Simulation summary

Calculations on the Fe_Ga× defect in FeGaAl [I4mm] (supercell size: 27 atoms, reference: pure elements) with r2SCAN meta-GGA (remark: doubtful: the cell, or its vacuum, may be too small for this result) yield a formation energy of 0.4 eV. With DFT (PBEsol), we obtain for the (100) surface of MgY2Cu2 [P4/mbm] (3.8 Å film) a work function of 3.1 eV. Calculations on the (11-20) surface of Hf2ZrN2 [R3m] (11.2 Å film) with HSE06 hybrid DFT (remark: doubtful: it includes the strain energy of another functional's geometry) yield a surface energy of 2.3 J/m2. Calculations on the W_Nb defect (site 1 of 5) in Nb₁₄ZnSn [P4/mmm] (sublattice concentration 1/28) with r2SCAN+SOC yield a density of states within about 0.4 eV of the Fermi level of 0.990 states/eV per atom. Calculations on the Sn_In defect (next to 4 Sb) in In₃NSb₂ [I4̄m2] (sublattice concentration 1/15) with r2SCAN+SOC (remark: doubtful: it includes the strain energy of another functional's geometry) yield a substitution energy of 0.4 eV. With HSE06 hybrid DFT, we obtain for Zr₂Ti₂GeSi [P4mm] a density of states within about 0.4 eV of the Fermi level of 0.629 states/eV per atom. Calculations on the v_Ta× defect in VTaO₄ [I4̄m2] (supercell size: 30 atoms, reference: pure elements) with r2SCAN meta-GGA yield a formation energy of 5.7 eV. With r2SCAN+SOC, we obtain for Sr₄Sn₂Bi₅(001) surface [P2/m] (9.9 Å thick film) a work function of 3.7 eV. With PBEsol+D3(BJ), we obtain for GaAl2As3 [Cmc21] (remark: doubtful: it includes the strain energy of another functional's geometry) a formation energy of -0.3 eV/atom. With HSEsol, we obtain for ordered SrSe₀.₈Te₀.₂ [I4/m] a calculated band gap of 2.8 eV. Calculations on a vanadium dopant on a Cd site (site 1 of 3) in MgCd₅Te₆ [R3] (sublattice concentration 1/10) with DFT (PBEsol) yield a net spin moment of the cell of 2.944 μB and a largest spin moment on one atom of 2.491 μB. Calculations on Zr6CN2 [P-31m] with HSE06 hybrid DFT yield a density of states within about 0.4 eV of the Fermi level of 0.622 states/eV per atom. With r2SCAN meta-GGA, we obtain for the Sb_Al defect (site 1 of 2) in D022 TaAl₃ [I4/mmm] (sublattice concentration 1/27) a substitution energy of 2.5 eV. With PET-OMat-S (machine-learned potential), we obtain for Mn₃N₂ [R3̄c] an elastic constant C44 of 110.0 GPa, a Poisson's ratio (Hill average) of 0.248, a longitudinal speed of sound in a polycrystal of 6.351 km/s, a transverse speed of sound in a polycrystal of 3.677 km/s and an elastic Debye temperature of 579.6 K. With r2SCAN meta-GGA, we obtain for the V_Ni× defect in YHfNi [P4/nmm] (supercell size: 24 atoms, reference: pure elements) a formation energy of 2.2 eV. With rev-vdW-DF2, we obtain for ordered GaSe₀.₇₅S₀.₂₅ [Cm] an electron effective mass of 0.12 m_e. Calculations on HfRhNiSn [F-43m] with r2SCAN+rVV10 yield a volume of 16 Å³/atom. With PBEsol+D3(BJ), we obtain for ordered Cd₀.₅Zn₀.₅O [R3m] a calculated gap between filled and empty levels of 0.000 eV. With HSE12s, we obtain for the Cd_Tl defect in Tl₂ZrF₆ [P3̄m1] (sublattice concentration 1/6) a calculated widest gap near the Fermi level of 3.022 eV, a calculated gap between filled and empty levels of 1.763 eV, a net spin moment of the cell of 1 μB and a largest spin moment on one atom of 0.403 μB. With DFT (PBEsol), we obtain for Y6RuRh5 [Cmmm] a formation energy of -0.7 eV/atom. Calculations on the Cd_Al defect (site 1 of 3) in TiRu₆Al₅ [C2/m] (sublattice concentration 1/15) with HSE06 hybrid DFT yield a substitution energy of 3.4 eV. With DFT (PBEsol), we obtain for the V_Y× defect in YNi₄Sb₂ [P4₂/mnm] (supercell size: 28 atoms, reference: pure elements) a formation energy of 2.7 eV. Calculations on the V_Cd× defect (site 2 of 4) in Cd₄Zn₂S₃Te₃ [P1] (supercell size: 24 atoms, reference: pure elements) with DFT-LDA (remark: doubtful: it includes the strain energy of another functional's geometry) yield a formation energy of 2.5 eV. With SevenNet-l3i5 (machine-learned potential), we obtain for NaCrF₆(001) surface [Fm3̄m] (8.1 Å thick film) a surface energy of 0.1 J/m2. With DFT (PBEsol), we obtain for the Pd_Te defect in paratellurite (TeO₂) (sublattice concentration 1/8) a substitution energy of 3.1 eV. With mBEEF, we obtain for Ta7Mo [Cmmm] a density of states within about 0.4 eV of the Fermi level of 1.191 states/eV per atom. With PET-OMat-S (machine-learned potential), we obtain for the (001) surface of MoPt2 [Immm] (4.1 Å film) a surface energy of 2.3 J/m2. With HSE06+D3(BJ), we obtain for the Ag_As defect in beta-As₂Te₃ [R3̄m] (sublattice concentration 1/14) a calculated widest gap near the Fermi level of 0.643 eV and a calculated gap between filled and empty levels of 0.000 eV. When undoped As2Te3 (amorphous) is measured, the optical gap is 0.83 eV (298 K, from (αħω)^1/2 extrapolation). With BEEF-vdW, we obtain for TaNbNi₂Al₄(010) surface [Cm] (9.4 Å thick film) (remark: doubtful: it includes the strain energy of another functional's geometry) a surface energy of 2.0 J/m2. Calculations on TaGeSb(100) surface [P4/nmm] (9.3 Å thick film) with HSE06 hybrid DFT yield a work function of 4.5 eV. Calculations on the V_S× defect (site 3 of 4) in Sn₄S₄Se₃Te [Pm] (24-atom supercell) with rVV10 yield a density of states within about 0.4 eV of the Fermi level of 0.225 states/eV per atom. Calculations on MgZn₂N₂(101̄1) surface [P3̄m1] (12.8 Å thick film) with HSEsol yield a calculated smallest direct gap of 1.285 eV.